Computed values

* FeMnNi₆ (No. 123): DFT-PBEsol (remark: doubtful: it includes the strain energy of another functional's geometry) heat of formation -0.07 eV per atom
* WC-type niobium(III) nitride: DFT-PBE (remark: doubtful: it includes the strain energy of another functional's geometry) heat of formation -1.17 eV per atom; vs experiment: NbN (phase not stated): formation enthalpy -237.7 kJ/mol (298 K)
* carborundum (SiC) (No. 194): optB86b-vdW heat of formation 0.50 eV per atom; vs experiment: SiC (cubic, F-43m): formation enthalpy -65 kJ/mol
* Cd₂HgTe₃ (No. 156): PBE+D3(BJ) (remark: doubtful: it includes the strain energy of another functional's geometry) heat of formation -0.27 eV per atom